Benchmark for ScMnSi (P-62m)

Lattice constant a: calculated: DFT (PBEsol) 6.46 Å | lab: 6.551 Å (Fe2P type, X-ray diffraction)
Density: calculated: r2SCAN+rVV10 4.34 g/cm³; r2SCAN meta-GGA 4.3 g/cm³; SCAN 4.36 g/cm³; DFT (PBE) 4.53 g/cm³ | lab: 4.44 g/cm³ (Fe2P type, X-ray density, X-ray diffraction)
Lattice constant c: calculated: DFT (PBEsol) 3.761 Å | lab: 3.861 Å (Fe2P type, X-ray diffraction)